DFT results

## Sc3Ni2Hg in No. 123
PBEsol results
stiffness matrix element C33: 142.7 GPa
stiffness matrix element C44: 53.97 GPa
Poisson's ratio νH in the Hill approximation: 0.314
polycrystalline longitudinal sound velocity: 4.755 km/s
transverse wave speed cT in a polycrystalline solid: 2.476 km/s
elastic Debye temperature θD: 320.5 K

## ordered In0.5Al0.5S in No. 140
PBEsol results
stiffness matrix element C33: 123.8 GPa
stiffness matrix element C44: 25.33 GPa
Poisson's ratio νH in the Hill approximation: 0.228
polycrystalline longitudinal sound velocity: 4.440 km/s
transverse wave speed cT in a polycrystalline solid: 2.636 km/s
elastic Debye temperature θD: 309.7 K